Calculations on the gas-phase reaction MoO(NEtMe)4 → MoO(NEtMe)3 + NEtMe with a collision-limit estimate on ωB97M(2)//PBE0-D3(BJ) (remark: not checked against measurements) yield a log10(k∞,max/s⁻¹) at 200 °C of 2.8, a log10(k∞,max/s⁻¹) at 300 °C of 6.0 and a log10(k∞,max/s⁻¹) at 400 °C of 8.3.
With a collision-limit estimate on ωB97M(2)//PBE0-D3(BJ), we obtain for the gas-phase reaction InF3(PMe3) → InF3 + PMe3 (remark: not checked against measurements) a log10(k∞,max/s⁻¹) at 200 °C of 0.0, a log10(k∞,max/s⁻¹) at 300 °C of 3.0 and a log10(k∞,max/s⁻¹) at 400 °C of 5.1.
Calculations on the gas-phase reaction WPhCl5 → WCl5 + Ph with a collision-limit estimate on ωB97M(2)//PBE0-D3(BJ) (remark: not checked against measurements; spin-orbit coupling is treated only roughly) yield a log10(k∞,max/s⁻¹) at 200 °C of 2.9, a log10(k∞,max/s⁻¹) at 300 °C of 5.7 and a log10(k∞,max/s⁻¹) at 400 °C of 7.7.
Calculations on the gas-phase reaction [Zr(OEt)4]2 → 2 Zr(OEt)4 with a collision-limit estimate on ωB97M(2)//PBE0-D3(BJ) (remark: not checked against measurements) yield a log10(k∞,max/s⁻¹) at 200 °C of 4.6, a log10(k∞,max/s⁻¹) at 300 °C of 7.5 and a log10(k∞,max/s⁻¹) at 400 °C of 9.6.
Calculations on the gas-phase reaction La(OSiMe3)3 → La(OSiMe3)2 + OSiMe3 with a collision-limit estimate on r²SCAN-D4//PBE0-D3(BJ) (remark: not checked against measurements) yield a log10(k∞,max/s⁻¹) at 200 °C of -35.8, a log10(k∞,max/s⁻¹) at 300 °C of -26.0 and a log10(k∞,max/s⁻¹) at 400 °C of -19.1.
Calculations on the gas-phase reaction LaCp2(tBu) → LaCp2 + tBu with a collision-limit estimate on ωB97M-V//PBE0-D3(BJ) (remark: not checked against measurements) yield a log10(k∞,max/s⁻¹) at 200 °C of -6.5, a log10(k∞,max/s⁻¹) at 300 °C of -1.9 and a log10(k∞,max/s⁻¹) at 400 °C of 1.3.
Calculations on the gas-phase reaction ZnCl2(OMe2) → ZnCl2 + Me2O with a collision-limit estimate on ωB97M(2)//PBE0-D3(BJ) (remark: not checked against measurements) yield a log10(k∞,max/s⁻¹) at 200 °C of 9.0, a log10(k∞,max/s⁻¹) at 300 °C of 10.4 and a log10(k∞,max/s⁻¹) at 400 °C of 11.3.
With a collision-limit estimate on ωB97M-V//PBE0-D3(BJ), we obtain for the gas-phase reaction AlCl(OiPr)2 → AlCl(OiPr) + OiPr (remark: not checked against measurements) a log10(k∞,max/s⁻¹) at 200 °C of -33.4, a log10(k∞,max/s⁻¹) at 300 °C of -24.0 and a log10(k∞,max/s⁻¹) at 400 °C of -17.4.